Q: What does ωB97X-D3(BJ) give for the gas-phase ligand-exchange reaction WH₃Br₂ + AlH₃ → WH₄Br + AlH₂Br?
A: The newly formed W–H bond distance in product 1 is 1.68 Å, the Mayer's bond order for the new tungsten-hydrogen bond in the first-listed product is 0.95, the q_Hirshfeld(W) in product 1 is 0.39 e, the new Al–Br bond length in the second product is 2.25 Å, the MBO of the newly formed Al–Br bond in product 2 is 1.18 and the Hirshfeld partial charge q(Al) in the second product is 0.49 e.

Task: estimate the ωB97X-D3(BJ) result for the gas-phase ligand-exchange reaction WH₃F₃ + SiH₄ → WH₄F₂ + SiH₃F.
Answer: newly formed W–H bond distance in product 1 1.68 Å, Mayer's bond order for the new tungsten-hydrogen bond in the first-listed product 0.91, q_Hirshfeld(W) in product 1 0.62 e, new Si–F bond length in the second product 1.61 Å, MBO of the newly formed Si–F bond in product 2 1.06 and Hirshfeld partial charge q(Si) in the second product 0.43 e

Q: What does ωB97X-D3(BJ) give for the gas-phase ligand exchange WH3(O)Cl + AlH3 → WH4(O) + AlH2Cl?
A: The newly formed W–H bond distance in product 1 is 1.78 Å, the Mayer's bond order for the new tungsten-hydrogen bond in the first-listed product is 0.95, the q_Hirshfeld(W) in product 1 is 0.59 e, the new Al–Cl bond length in the second product is 2.10 Å, the MBO of the newly formed Al–Cl bond in product 2 is 1.18 and the Hirshfeld partial charge q(Al) in the second product is 0.52 e.